Computed values

Ba2PCl (R-3m), (11-20) surface, 6.9 Å film
functional: HSE06@PBE
electron affinity: 2.05 eV

CoPd, (100) surface slab, ~8 Å slab cut parallel to {110} of the cubic parent structure, with Ir occupying the outermost Pd sites
functional: DFT-PBEsol
mean distance to the nearest neighbour: 2.429 Å
height between the outermost atoms: 6.439 Å
distance from a replaced site to the nearest atom of the rest of the film: 2.437 Å

orthorhombic Au4In4SnSb3 (Amm2)
functional: DFT-PBEsol
formation energy: -0.13 eV per atom

monoclinic ordered Ta0.4Nb0.6N (C2)
functional: hybrid DFT (HSE06)
remark: doubtful: the step to a band edge, which was taken from another method's bands, may not hold here
theoretical gap between filled and empty levels: 0.000 eV

Bi2Te2Se (R3m), sheet, 2 layers
functional: HSE06@PBE
remark: doubtful
electron affinity: 4.07 eV

triclinic ordered Sn0.25Ge0.75S1.5Se0.5 (P1)
functional: r2SCAN+D3(BJ)
formation energy: -0.44 eV per atom

monoclinic ordered In0.6Al0.4P (Cm), V_Al^{×} center (site 2 of 2), 30-atom supercell
functional: DFT-PBE
remark: doubtful: the moment doesn't fit the electron count, so bands are partly filled on this k-mesh
net spin moment of the cell: 1.296 μB
largest spin moment on one atom: 0.185 μB

Ag, (111) film, about 9 Å thick, with Fe for the outermost Ag
functional: DFT-PBEsol
work function: 4.44 eV

monoclinic SnGe2STe2(010) surface (Cm), slab thickness = 8.4 Å
functional: WC
ionization energy: 4.74 eV

face-centered cubic Rh, Ag_Rh center, substitution level 1/27
functional: DFT-PBEsol
lattice constant a: 3.790 Å
mean distance from the doped site to its 12 nearest neighbours: 2.713 Å
change in volume per atom: 0.789 %

NiFe, (110) film, about 10 Å thick, with Ru for the outermost Fe
functional: WC
work function: 4.78 eV

rock salt MgS(001) surface (Fm-3m), slab thickness = 15.5 Å
functional: DFT-PBEsol
surface energy: 0.50 J/m²

L12 Pd3Au
functional: PET-OMAD-S (machine-learned potential)
energy of mixing from Pd and Au in the Fm-3m structure: -50.94 meV/atom

cubic Ba2TiSnO6 (Fm-3m)
functional: hybrid DFT (HSE06)
theoretical band gap: 4.75 eV

trigonal HfWC(11-20) surface (P3m1), slab thickness = 7.7 Å
functional: DFT-PBEsol
work function: 3.56 eV

SnSb, (100) film, about 9 Å thick, with Ge for the outermost Sn
functional: DFT-PBE
mean distance to the nearest neighbour: 2.997 Å
height between the outermost atoms: 5.849 Å
distance from a replaced site to the nearest atom of the rest of the film: 2.964 Å